Simulation summary

Crystal; Symmetry; Functional; Largest atom-resolved magnetic moment [μ_B]; Saturation magnetization [T]; Energy by which FM order is favored over the best competing order [meV per magnetic atom]
monoclinic Y2MgMnO6; P2_1/c; GGA-PBE; 2.40; 0.00; -3